Calculated properties

| Compound | Symmetry | System | Theory | Result |
|---|---|---|---|---|
| Sc2Te3 | Fddd | (100) surface, 8.1 Å film | hybrid DFT (HSE06) | computed band gap E<sub>g</sub> 1.2 eV |
| ThHg3 | P63/mmc | - | r2SCAN+SOC | DOS near E<sub>F</sub> (about ±0.4 eV) 0.559 states/eV per atom |